DFT results

Q: What does r2SCAN+rVV10 with HSE06 band edges give for Se on the Br site (Se_Br) in C12H18Br4 (Cc) (4a site at x = 0.29, y = 0.46, z = 0.64, in equilibrium with the competing phases the host would decompose into)?
A: The formation energy (EF = Eg/2) is 1.47 eV.

Task: estimate the HSE06 result for a configurationally random alloy of LaxY1−xVO4 (x = 0.5) (I4_1/amd).
Answer: computed band gap Eg 4.5 eV

Task: estimate the HSE06 result for vanadium antimonate(100) surface (I4_1md) (O-terminated, with VSbO2 beneath, from the bulk band edges).
Answer: CBM depth below vacuum 4.9 eV

Task: estimate the r2SCAN result for a neutral Ga vacancy in Mg2Pt5Ga (Pbam) (Ga-rich).
Answer: defect formation energy (no ionic relaxation) 3.55 eV and net magnetic moment change Δμ 0.0 Bohr magnetons

Q: What does r2SCAN give for the (101) surface of CuV2O6 (P-1) (ending in O over 2 O)?
A: The sphere-integrated magnetisation of the outermost copper atoms is 0.65 Bohr magnetons.

Q: What does r2SCAN with HSE06 band edges give for vanadium on the Ti site in pre-perovskite lead titanate (growth conditions most conducive to defect formation)?
A: The formation energy (EF = Eg/2) is 0.00 eV.

Task: estimate the r2SCAN+rVV10 with HSE06 band edges result for a vacancy on the Zr sublattice (V_Zr) in alpha-zirconium diiodide (P2_1/m) (2e site, x = 0.69, y = 0.25, z = 0.0, in the growth limit that most favours the defect) (remark: further charges may be stable).
Answer: formation energy (EF = Eg/2) 0.68 eV

Task: estimate the r2SCAN with HSE06 band edges result for interstitial S in 10H-ZnS (P63mc).
Answer: no-phonon line energy for electron trapping by the defect in charge state +1 2.69 eV, structural relaxation energy after a defect of charge +1 captures an electron 0.45 eV, ⟨ħω⟩ (e⁻ capture, initial q = +1) 38 meV, lower limit on the Huang–Rhys factor for electron capture by a center of charge +1 11.8, classical electron capture barrier ΔEb (initial charge +1) 2.79 eV and emission peak energy for radiative electron capture in charge state +1 2.24 eV